DFT results

According to r²SCAN, a (111)-oriented Mg3Cu2Al surface in Fd-3m has an E_surf of 1.1 J/m2. According to r²SCAN, a (010)-oriented LaVO4 surface in P21/c has an E_surf of 0.6 J/m2. According to r²SCAN, a (113)-oriented Ti3NiSi3 surface in C2/m (without spin polarization) has an E_surf of 2.0 J/m2. According to r²SCAN, a (110)-oriented Mn2FeRh4Sb surface in I41/amd has an E_surf of 1.6 J/m2. At the r2SCAN+rVV10 level, a (10-12)-oriented hcp Cd surface (remark: perhaps lowered by a distortion) shows an E_surf of 0.8 J/m2. Experiment gives Cd (phase not stated) a mean surface energy of 0.67 J/m² (573 K). According to r2SCAN+rVV10, a (10-11)-oriented Ag3F4 surface in R-3m (remark: perhaps lowered by a distortion) has an E_surf of 0.5 J/m2. At the r²SCAN level, the (100) surface of Pb2CuBS4 in I-4 shows an E_surf of 0.1 J/m2. According to r²SCAN, a (110)-oriented LiMg3Pd8Sn4 surface in Pm-3m has an E_surf of 1.0 J/m2. At the r2SCAN+rVV10 level, the (012) surface of Cs2WO4 in Pnma (remark: perhaps lowered by a distortion) shows an E_surf of 0.4 J/m2. According to r2SCAN+rVV10, a (010)-oriented Co2As2TeSe surface in P21 (without spin polarization) has an E_surf of 1.1 J/m2. According to r²SCAN, a (210)-oriented CoNiBe2 surface in Fm-3m (without spin polarization) has an E_surf of 3.2 J/m2. At the r²SCAN level, the (001) surface of Ga16Sn7GeO40 in Pmm2 shows an E_surf of 1.1 J/m2. According to r²SCAN, a (012)-oriented MgMnO4 surface in P-1 has an E_surf of 0.6 J/m2. At the r²SCAN level, the (001) surface of Fe2Co in I4/mmm shows an E_surf of 2.9 J/m2. At the r²SCAN level, a (010)-oriented Cs5Rb10Cu15SbO4(AsO4)9 surface in Cm (remark: may be polar) shows an E_surf of 0.4 J/m2. At the r2SCAN+rVV10 level, a (021)-oriented AcSi surface in Cmcm shows an E_surf of 0.9 J/m2. At the r²SCAN level, a (01-12)-oriented Sc3Hf2B4N3 surface in R-3m shows an E_surf of 2.4 J/m2. According to r²SCAN, a (110)-oriented Ta2Ni21B6 surface in Fm-3m (without spin polarization) has an E_surf of 2.8 J/m2. According to r²SCAN, the (110) surface of Fe12CN2 in C2/c has an E_surf of 2.1 J/m2. At the r²SCAN level, a (201)-oriented TiNi2Pt10Zn3 surface in P4/mmm shows an E_surf of 2.0 J/m2. According to r²SCAN, the (10-10) surface of LaMgCu in P-62m has an E_surf of 1.1 J/m2. According to r2SCAN+rVV10, a (2-1-13)-oriented Pd3Pb3Bi4 surface in R-3 has an E_surf of 0.7 J/m2. At the r²SCAN level, the (100) surface of Ti4N3 in Cmmm shows an E_surf of 1.9 J/m2. According to r2SCAN+rVV10, a (101)-oriented CaIr2B2 surface in Fddd has an E_surf of 2.0 J/m2.